Calculated properties

crystal	case	method	remark	quadrupole coupling C_Q of ¹⁷O [MHz]	field-gradient asymmetry η
amorphous InGaZnO4 generated with a cooling rate of 270 K/ps	O atom (bonded to 1 In and 2 Ga at 1.83 to 2.14 Å), defect-free, quenched sample 5	r2SCAN meta-GGA	such values missed their lab check; a learned potential made the glass	6.50	0.18